PBEsol with a finer k-mesh on r²SCAN+rVV10 geometries predicts that a shorted capacitor of (0001)-oriented wurtzite-type AlN with (001)-oriented, MoO2-terminated SrMoO3 electrodes (8 cation planes thick, cubic perovskite SrMoO3 strained to fit the film, single domain) (remark: the same calculation in r2SCAN+rVV10 missed its lab check; an electrode reconstructed; an interface reacted; sensitive to spin; includes any change in the interface's bonding) has an electron barrier with polarization pointing away from the electrode minus that with it pointing toward the electrode of 1.19 eV.

r2SCAN meta-GGA predicts that a Zn atom (bonded to 4 O at 1.92 to 2.11 Å) in amorphous In-Zn oxide (In:Zn = 1:5) (defect-free, quenched sample 1) (remark: such values missed their lab check; a learned potential made the glass) has a C_Q(⁶⁷Zn) of 29.8 MHz and an EFG tensor asymmetry of 0.32.

PBEsol + Boltzmann transport predicts that Cu2Sb (#129) (remark: the same calculation in r2SCAN missed its lab check) has a ρ_ph along the a axis at 673 K of 19.6 μΩ-cm, an electrical resistivity due to phonon scattering at 673 K, current along c of 23.6 μΩ-cm and an average electrical resistivity over crystal directions at 673 K, phonon scattering only of 20.8 μΩ-cm.

r²SCAN-D4//PBE0-D3(BJ) gives the gas-phase reaction Mo(CO)6 → Mo(CO)5 + CO (remark: this method missed its lab check) a bond dissociation energy at 298 K (as an enthalpy) of 170.4 kJ/mol.

rev-vdW-DF2 gives SiI2OC(CH3)(CHC(CH3)(O)) on the Si-terminated NiSi2(111) surface (remark: this method missed its lab check) a formation energy referenced to gas-phase CH4, H2O, SiH4, HI and H2 of 1.21 eV.

scalar-relativistic CCSD(T) gives an isolated system of one neutral antimony atom and one neutral lead atom (lowest electronic state found, classical scattering, repulsive part of the potential, vs. center-of-mass energy) (remark: not checked against measurements) a momentum-transport cross section for collisions at 100 eV of 5.98 Å² and a momentum-transport cross section for collisions at 300 eV of 3.98 Å².

DFT (PBEsol) gives the band of the rock of NH2 bonded to Si (the highest in wavenumber of 3 such; one mode per cell) at the reacting site after the step N-H* + Hf(NEtMe)4 → N-Hf(NEtMe)3* + HNEtMe on β-Si3N4(0001) surface terminated with 6.0 NH2 and 6.0 NH per nm² (computational cell 1.5 nm² in area) (remark: such values missed their lab check in r2SCAN+rVV10; the product may have lower forms) a harmonic frequency of 906 cm⁻¹.

DFT (PBEsol) predicts that Ru-vacancy-assisted migration of Ru-site Pt in hcp Ru (#194) (path: the lowest for long-range travel within one plane) (remark: a rival form or path lies close; this method missed its lab check) has a lowest principal component of the activation elastic dipole tensor, transition state minus the orientation average of the ground state (positive if the crystal expands) of 0.8 eV, a middle principal value of the elastic dipole difference between the transition state and the orientational average of the ground state, positive for expansion of 6.4 eV and a largest principal value of the saddle-point elastic dipole tensor relative to the orientationally averaged ground-state dipole tensor (positive for lattice expansion) of 10.5 eV.

PBE0-D3(BJ)//ωB97X-D3(BJ) gives the abstraction reaction MoCl5 + H → MoCl4 + HCl in the gas phase (remark: the same calculation in ωB97M-V missed its lab check on transition metals' reaction enthalpies) an enthalpy change of the reaction at 298 K of -243.8 kJ/mol.

HISS gives C_i in 4H-SiC (net spin moment: 1 μB for charge -1, 0 μB for charge -2) (remark: such barriers missed their lab check, and real ones can be far lower) a classical thermal barrier for electron capture from the 1D configuration-coordinate model, starting charge state -1 of 0.00 eV and a ΔE_b for e⁻ capture (Marcus), initial charge state -1 of 0.00 eV.

optB88-vdW//rev-vdW-DF2 predicts that RhCl(CO)2 adsorbed on Rh(111) (remark: the same calculation in rev-vdW-DF2 missed its lab check) has an adsorption energy (negative values indicate binding) of -3.53 eV and a formation energy (reference states: Rh(s), CH4(g), H2O(g), HCl(g), H2(g)) of 1.25 eV.

RPBE//r²SCAN+rVV10 predicts that the reaction 1/2 H2(g) → H(surface) on otherwise bare NiSi(010) slab (Pnma, with b the smallest lattice parameter) carrying 3.5 H adatoms per nm² (periodic surface cell, 1.13 nm² in area) (remark: not checked against measurements; the starting surface has a lower form) has an average reaction energy from zero to this coverage of -0.44 eV and a mean ΔE_rxn from 0.9 nm⁻² up to this coverage of -0.43 eV.

HSE06 (partly with r²SCAN force constants) + T-matrix and Boltzmann transport predicts that Ni_C in diamond (C) (defect density 1e20 cm-3, -1 charge state, 3 unpaired spins, electron-phonon scattering not included) (remark: the same calculation in r2SCAN missed its lab check on dopants that give free carriers; leaves out scattering by the defect's spin or reorientation; from a small supercell, whose images affect the defect strongly) has a ⟨τ_ph-def⁻¹⟩ at 4 THz (IFC perturbation only) of 0.15 ns⁻¹, a ⟨τ_ph-def⁻¹⟩ at 6 THz (IFC perturbation only) of 0.80 ns⁻¹, a ⟨τ_ph-def⁻¹⟩ at 8 THz (IFC perturbation only) of 2.9 ns⁻¹, a ⟨τ_ph-def⁻¹⟩ at 12 THz (IFC perturbation only) of 33 ns⁻¹, a ⟨τ_ph-def⁻¹⟩ at 16 THz (IFC perturbation only) of 180 ns⁻¹ and a ⟨τ_ph-def⁻¹⟩ at 24 THz (IFC perturbation only) of 95 ns⁻¹.

r²SCAN+rVV10 gives the etch step (*O)2Si(OH)2 + HF(g) + NH3(g) → (*O)SiF(OH)2 + *OH + NH3(g) (HF breaking the Si-O back bond, with NH3 as the proton's relay) on hydroxylated α-quartz SiO2(0001) surface with a geminal silanol density of 9.7 OH/nm² (periodic surface cell, 1.44 nm² in area) (remark: not checked against measurements) a ΔE_co-ads of the two molecules prior to reaction (negative means binding) of -1.25 eV, a reaction energy ΔE = E(separated products) − E(separated reactants) of 0.43 eV, a ΔE (separated reactants → separated products, best site) of -0.32 eV and a reaction energy from the separated reactants to the adsorbed products, before desorption of -0.24 eV.

ωB97M-V//ωB97X-D3(BJ) gives the gas-phase dissociation Ta(NtBu)Br⁻ → Ta(NtBu)⁻ + Br (remark: not checked against measurements) a reaction energy for dissociation at 0 K of 5.21 eV.

HSE06 on r²SCAN geometries gives an O atom (bonded to 1 In and 2 Ga at 1.79 to 2.21 Å) in a-InGaZnO4 at a low density of 5.24 g/cm³ (defect-free quenched configuration #2) (remark: such values missed their lab check; a learned potential made the glass; the sign means little, as η is near 1) a ¹⁷O quadrupolar coupling constant C_Q of 4.53 MHz.

r²SCAN+rVV10//rev-vdW-DF2 gives the reaction Mo((CH3)3CN)2(N(CH3)2)2(g) + 5 chd(g) → Mo(s) + 5 cyclo[CH2CH2CH2CH2CHCH](g) + 2 CH3C(CH2)CH3(g) + 4 HCN(g) (chd: 1,3-cyclohexadiene) (remark: this method missed its lab check, putting depositions too far uphill) a reaction energy without zero-point or thermal corrections of 2.32 eV, a thermodynamic driving force as ΔG of reaction at 200 °C, each gas at 1 bar of -1.52 eV, a thermodynamic driving force as ΔG of reaction at 300 °C, each gas at 1 bar of -2.25 eV and a thermodynamic driving force as ΔG of reaction at 400 °C, each gas at 1 bar of -2.98 eV.

PBE0-D3(BJ)//ωB97X-D3(BJ) predicts that the gas-phase dissociative electron attachment e⁻ + HNEtMe → C2H5⁻ + NHMe (parent molecule: ethylmethylamine) (remark: not checked against measurements) has a thermochemical threshold E_th(0 K) of 3.70 eV.

r2SCAN meta-GGA predicts that the Σ15 (5-12)[11-2] symmetric tilt grain boundary in diamond-cubic Si (remark: may depend on the cell's size) has a largest interstitial site radius, taken to the nearest atomic centre rather than the atom's surface of 2.79 angstrom.

RPA@PBEsol//r²SCAN+rVV10 gives aniline adsorbed on hydroxylated monoclinic ZrO2(-111), with 4.5 bridging OH per nm² (intact molecule, surface coverage 0.75 nm^-2) (remark: not checked against measurements; a bond of the surface opens) an E_ads (negative for stable adsorption) of -1.34 eV.

r²SCAN+rVV10 gives Ir4 cluster adsorbed on monolayer MoSe2 (most stable three-dimensional or standing geometry) a shortest Ir-Ir distance in the cluster of 2.51 angstrom, a shortest adsorbate–Se(surface) distance of 2.35 angstrom, a total Bader charge of the cluster of -0.18 e, a Σm_Hirshfeld over the cluster atoms (spin only) of 2.6 μ_B and a cluster/support interaction energy with the isolated cluster kept at its adsorbed geometry (positive for attraction) of 5.71 eV.

ωB97M-V//ωB97X-D3(BJ) gives gaseous Rh(C5Me5)(CO) (name: carbonyl(pentamethylcyclopentadienyl)rhodium) a Rh(4d) character of the attached electron's orbital at the anion's equilibrium geometry of 40 %, a C(2p) character of the attached electron's orbital at the anion's equilibrium geometry of 32 %, a Rh(5s) character of the attached electron's orbital at the anion's equilibrium geometry of 18 % and an excess-electron orbital RMS radius (optimised anion) of 2.0 angstrom.

r²SCAN-D4//ωB97X-D3(BJ) gives an intermediate of the gas-phase reaction SiCl(CH3)3 + Si(NH2)(OSiH3)3 → Si(CH3)3(NH2) + SiCl(OSiH3)3 (singlet, whose only reacting bonds are the old Si-N and the new Si-N; second reactant: a molecular model of an amino group on oxide; surface modeled: silicon oxynitride) (remark: not checked against measurements) a H_rel (298 K, separated reactants as zero) of 14.1 kJ/mol.

one-shot HSE06 on r²SCAN+rVV10 orbitals and geometries predicts that a free-standing α-Al2O3(11-20) slab (corundum, R-3c) with 6 cation layers (indexed with a = 4.8 Å, b = 4.8 Å, c = 13.0 Å, 2 × (O → NH) per 36 Å² on each surface) (remark: not checked against measurements) has an E_surf (mean of both faces, relative to the crystal and free NH3 and H2O at 0 K) of 2.81 J/m2, an energy relative to the bulk α (corundum, R-3c) phase and free NH3 and H2O at 0 K of 518.7 meV per cation and a surface functionalization energy per O replaced by NH (from the bare film, reactant NH3, byproduct H2O, negative if downhill) of 0.753 eV.